{"compound": "low-density non-crystalline InGaZnO4 (mass density 5.53 g/cm³)", "system": "Ga atom (bonded to 5 O at 1.85 to 2.26 Å), defect-free, melt-quenched sample 8", "method": "r²SCAN with semicore states", "remark": "such values missed their lab check; a learned potential made the glass", "nuclear quadrupole coupling constant C_Q of ⁷¹Ga [MHz]": 27.5}